Simulation summary

monoclinic zirconia [P2$_{1}$/c], Zr-site In (InZr), charge 0, spin 1/2, about C1 symmetry, nucleus: Zr with 7 O at 2.06 to 2.28 Å, 2.13 Å from the atom with the most spin / DD-PBE0 on HSE06 geometries (remark: a lower, rearranged state exists; the isotropic part is numerically unsure by about 3 MHz; the isotropic part lacks core polarization) / isotropic ⁹¹Zr hyperfine coupling a 8.73 MHz